DFT results

According to DFT-r2SCAN, Tb₂Al [Pnma, orthorhombic] has a shear modulus of elasticity of 29.8 GPa, a Young modulus of 75.9 GPa, a Poisson's ratio (μ) of 0.28, a mass density of 7.19 g/cc, a bulk modulus −V(∂P/∂V) of 56.1 GPa and a Ranganathan–Ostoja-Starzewski anisotropy index of 0.43.

At the DFT-r2SCAN level, Si clathrate VIII shows a shear modulus of elasticity of 51.6 GPa, a Young modulus of 129 GPa, a Poisson's ratio (μ) of 0.25, a mass density of 2.11 g/cc, a bulk modulus −V(∂P/∂V) of 86.6 GPa and a Ranganathan–Ostoja-Starzewski anisotropy index of 0.02. Measurements on Si (Fd-3m) find a shear modulus of 66.2 GPa. Measurements on Si (diamond cubic, Fd-3m) find a Poisson's ratio of 0.28 (300 K, (100) orientation). Measurements on Si (diamond, Fd-3m) find a bulk modulus of 99 GPa. Measurements on Si (phase not stated) find a Young's modulus of 165 GPa (melt-infiltrated phase in SiC/SiC composite matrix, nanoindentation). Measurements on Si (α) find a density of 2.33 g/cm³ (298 K).

According to DFT-r2SCAN, TiVP [Pnma, orthorhombic] has a shear modulus of elasticity of 126 GPa, a Young modulus of 311 GPa, a Poisson's ratio (μ) of 0.24, a mass density of 5.34 g/cc, a bulk modulus −V(∂P/∂V) of 196 GPa and a Ranganathan–Ostoja-Starzewski anisotropy index of 0.25.

At the DFT-r2SCAN level, Ni₂PdPt₂ [C2/m, monoclinic] shows a shear modulus of elasticity of 75.0 GPa, a Young modulus of 201 GPa, a Poisson's ratio (μ) of 0.34, a mass density of 15 g/cc, a bulk modulus −V(∂P/∂V) of 212 GPa and a Ranganathan–Ostoja-Starzewski anisotropy index of 0.75.